First-principles data

| compound | system | method | remark | result |
|---|---|---|---|---|
| N on Si's site with added H near the interface of SiO2 on Si(001) (model 3) | 7.3 Å into the Si from interface 1 | TASK | one site in one model; one charge is only metastable; the passivant doesn't stay bonded at the defect; the same calculation in HSE06 missed its lab check | thermodynamic transition level ε(+1/0) relative to the Si valence band maximum -0.80 eV |
| a regular Si-Si bond with added F near the interface of Si4O5N2 on Si(001) | 0.1 Å into the amorphous Si4O5N2 from interface 2 | HSE06 | one site in one model; the defect moves or rebonds away from this site; includes a wider rearrangement of the stack; its depth differs with its charge; this method missed its lab check | thermodynamic transition level ε(0/-1) relative to the Si valence band maximum 0.68 eV |